Simulation summary

optB88-vdW predicts that cubic AlZr3N (Pm-3m) (cell parameters taken from Ti3AlN) has a calculated E_g of 0.0 eV.